Simulation summary

surface reaction AlCl3(ads) → AlCl2(ads) + Cl(ads) on Al/Ni-terminated NiAl(110) initially covered with CO at 8.5 per nm², 0.94 nm² of surface per periodic cell by rev-vdW-DF2 (remark: the barrier may be too high, as the path starts above the reactants' lowest state; the saddle has no imaginary mode on a rigid slab) → Al-Cl distance in the transition state (breaking bond) 2.81 Å, net Bader charge on the adsorbate in the transition state 0.07 e, zero-point correction to the forward barrier -0.01 eV
*AlCl4 → *AlCl3 + *Cl on the Al/Ru-terminated RuAl(110) facet by rev-vdW-DF2 → Al-Cl distance in the transition state (breaking bond) 2.43 Å, magnitude of the transition state's imaginary frequency (rigid slab) 81 cm-1, net Bader charge on the adsorbate in the transition state -0.66 e, zero-point correction to the forward barrier -0.01 eV